Calculations on a 2D slab of chloromagnesite (anhydrous magnesium chloride) (number of layers: 2) with r2SCAN yield an electron affinity of 1.8 eV.
With WC, we obtain for the (110) facet of orthorhombic dipotassium triselenide (K₂Se₃) [Cmc2₁] (film 6.0 angstroms in thickness) an electron affinity of 2.9 eV.
With LDA, we obtain for a (001) surface slab of caesium iodide (CsI) (approx. thickness 8 Å, K instead of the outermost Cs) an electron affinity of 2.3 eV.
Calculations on a 2D slab of orthorhombic indium oxide chloride (InOCl) [Pmmn] (number of layers: 2) with r²SCAN+rVV10 yield an electron affinity of 5.0 eV.
Calculations on the (0001) surface of β-Ge3N4 [P63/m] (4.6 Å film) with HSE06@PBE yield an electron affinity of 5.4 eV.
With HSE06@PBE, we obtain for rhombohedral TlBiSeTe (112̄0) [R3m] (film 4.4 angstroms in thickness) an electron affinity of 3.3 eV.
Calculations on the (112̄0) facet of rhombohedral magnesium silicon nitride (MgSiN₂) [R3̄m] (film 4.2 angstroms in thickness) with PBE yield an electron affinity of 3.6 eV.
Calculations on tetragonal Sr₂ZrTiO₆ (100) [I4/m] (film 5.7 angstroms in thickness) with PBE yield an electron affinity of 1.8 eV.
With HSE06@PBE, we obtain for a (110) film of AlN (about 11 Å thick, with Ga for the outermost Al) an electron affinity of 3.1 eV.
With HSE06@PBE, we obtain for the neutral v_S defect (site 2 of 4) in a sheet of Mo₃S₄Se₂ (27-atom supercell) an electron affinity of 4.1 eV.
Calculations on the (001) surface of α-cristobalite GeO2 [P41212] (14.4 Å film) with r2SCAN yield an electron affinity of 5.5 eV.
With PBE, we obtain for tetragonal MgHf₂N₃I (110) [P4/mmm] (film 9.0 angstroms in thickness) an electron affinity of 4.7 eV.
Calculations on tetragonal LiBeAs (100) [P4/nmm] (film 11.3 angstroms in thickness) with SCAN yield an electron affinity of 2.8 eV.
With PBEsol+D3(BJ), we obtain for the (001) facet of high-temperature clinoenstatite (magnesium metasilicate) [C2/c] (film 5.0 angstroms in thickness) an electron affinity of 2.6 eV.
With r2SCAN, we obtain for monoclinic In₄AlGaAs₆ (010) [Cm] (film 18.9 angstroms in thickness) an electron affinity of 4.2 eV.
Calculations on the (100) surface of IrSbTe [Pca21] (6.4 Å film) with r2SCAN yield an electron affinity of 4.4 eV.